Computed values

Q: What does DFT-PBEsol give for a nanosheet of ZrSSe?
A: The ionization potential is 5.84 eV.

Task: estimate the DFT-PBE result for a nanosheet of tolbachite (copper dichloride) in C2/m (thickness of 3 layers).
Answer: ionization potential 6.60 eV

Task: estimate the DFT-PBE result for an ordered Ge0.5Si0.5O2(110) slab in C222_1 (film 5.1 angstroms in thickness).
Answer: ionization potential 8.41 eV

Q: What does DFT-HSE06 give for a sheet of Sn2GeSe6 in C2/m (2 layers) (remark: doubtful: the step to a band edge, which was taken from another method's bands, may not hold here)?
A: The ionization potential is 6.30 eV.

Task: estimate the DFT (LDA) result for a Ba2HfO4(001) slab in I4/mmm (film 6.8 angstroms in thickness).
Answer: ionization potential 3.33 eV

Task: estimate the PBE0@PBE result for the (100) surface of MgZnF4 in Cmmm (13.4 Å film).
Answer: ionization potential 11.26 eV

Task: estimate the HSE06@PBE result for a 2H-carborundum(10-10) slab in P6_3mc (H-capped slab of thickness 10.7 Å).
Answer: ionization potential 5.55 eV

Task: estimate the r2SCAN+rVV10 result for a nanosheet of CdI2-type hafnium(IV) selenide (thickness of 2 layers).
Answer: ionization potential 5.82 eV